We ran HSE06-D3(BJ) on r2SCAN+rVV10 geometries on a 6-layer stack of BN in Ab Bc Ca Bc Ca Bc stacking (sites lettered from the bottom, anions in capitals) (remark: not checked against measurements) and found that its change in electrostatic potential from the bottom vacuum to the top vacuum is 117.0 mV and its OOP 2D polarization (positive when pointing up) is 1.036 pC/m.
We ran rev-vdW-DF2 on a bilayer of boron phosphide on MoSSe (S-Mo-Se from the bottom) midway between AbA Bc and AbA Ca stacking (sites lettered from the bottom, anions in capitals, strained to a common lattice) (remark: not checked against measurements) and found that its change in electrostatic potential from the bottom vacuum to the top vacuum is 900.3 mV.
When a HfSSe (S-Hf-Se from the bottom) on SnS₂ bilayer with the SnS₂ layer on AbC and the HfSSe layer on BcA sites (sites lettered from the bottom, anions in capitals, strained to a common lattice) is calculated with HSE06-D3(BJ) on r2SCAN+rVV10 geometries (remark: not checked against measurements), the change in electrostatic potential from the bottom vacuum to the top vacuum is 12.0 mV.
When MgCl₂ on PtSe₂ in antiparallel AbC CbA stacking (sites lettered from the bottom, anions in capitals, strained to a common lattice) is calculated with HSE06-D3(BJ) on r2SCAN+rVV10 geometries (remark: not checked against measurements), the change in electrostatic potential from the bottom vacuum to the top vacuum is 75.7 mV.
When a bilayer of H-MoSeTe (Se-Mo-Te from the bottom) in AbA AcA stacking (sites lettered from the bottom, anions in capitals) is calculated with optB86b-vdW (remark: not checked against measurements), the change in electrostatic potential from the bottom vacuum to the top vacuum is 1316.8 mV.
When a bilayer of GaSe-type GaInS2 (S-Ga-In-S from the bottom) on GaSe in AbbA BaaB stacking (sites lettered from the bottom, anions in capitals, strained to a common lattice) is calculated with HSE06-D3(BJ) on r2SCAN+rVV10 geometries (remark: not checked against measurements), the change in electrostatic potential from the bottom vacuum to the top vacuum is -416.9 mV.
When a bilayer of GaSe-type Ga2SSe (S-Ga-Ga-Se from the bottom) on H-MoTe2 in AbA AbbA stacking (sites lettered from the bottom, anions in capitals, strained to a common lattice) is calculated with rev-vdW-DF2 (remark: not checked against measurements), the change in electrostatic potential from the bottom vacuum to the top vacuum is 254.0 mV.
When a bilayer of PtSSe (Se-Pt-S from the bottom) on H-MoTe2 in AbA AcB stacking (sites lettered from the bottom, anions in capitals, strained to a common lattice) is calculated with rev-vdW-DF2 (remark: not checked against measurements), the change in electrostatic potential from the bottom vacuum to the top vacuum is -803.2 mV.
We ran optB86b-vdW on SnSSe on SnSe₂ with the Se plane at the interface (Se-Sn-S upward), midway between AbC AbC and AbC BcA stacking (sites lettered from the bottom, anions in capitals, strained to a common lattice) (remark: not checked against measurements) and found that its change in electrostatic potential from the bottom vacuum to the top vacuum is -330.8 mV.